Simulation summary

molybdenum (Im-3m), freestanding (110) thin film (t = 1.78 nm), 8 atomic layers thick, top surface covered by an ordered nitrogen overlayer at 7.1 atoms nm⁻² | PBEsol on rescaled r²SCAN geometries (remark: not checked against measurements) | [E(slab + n N) − E(slab) − (n/2) E(N$_2$)]/n without ZPE -1.72 eV
nickel monosilicide (Pnma), freestanding (010) thin film (t = 1.17 nm), 7 atomic layers thick, top surface covered by an ordered nitrogen overlayer at 3.5 atoms nm⁻² | RPBE on rescaled r²SCAN geometries (remark: not checked against measurements) | [E(slab + n N) − E(slab) − (n/2) E(N$_2$)]/n without ZPE -0.60 eV